formula	symmetry	theory	result
Fe6Ni3Si2Ge	Imm2, no. 44	DFT (r2SCAN)	avg. distance from Si to its 8 NNs 2.438 Å
Hf7Ir	I4/mmm, no. 139	PET-OMat-S (machine-learned potential)	cell volume per atom 20.7 A^3/atom